r²SCAN-L predicts that Hf3ZrSb2As2 (P-3m1) (-1.5% biaxial strain in the (10-10) plane) (remark: doubtful: the average over energy may be far from the value at the Fermi level itself, and can even change the other way) has a N(E) within ~0.4 eV of EF of 0.299 states/eV per atom.